First-principles data

At the rev-vdW-DF2 level, Hf(CpH)CpCl adsorbed on Hf/N-terminated HfN(100) shows a shortest Hf–N bond length between adsorbate and surface of 2.30 Å, a shortest bond from adsorbate Hf to surface Hf of 3.25 Å, a shortest C–Hf bond length between adsorbate and surface of 2.39 Å, a shortest H–Hf bond length between adsorbate and surface of 2.23 Å, a shortest Cl–Hf bond length between adsorbate and surface of 2.55 Å and a largest Hf-C bond length inside the adsorbate of 2.57 Å.